Simulation summary

crystal; symmetry; system; method; remark; binding energy E_b in the most energetically favorable arrangement identified (positive values indicate attraction) [eV]
cubic Cu; Fm-3m, No. 225; interstitial-substitutional N-P pair (P on the Cu site), supercell size: 108 sites; PBEsol on rescaled r²SCAN geometries; not checked against measurements; 0.448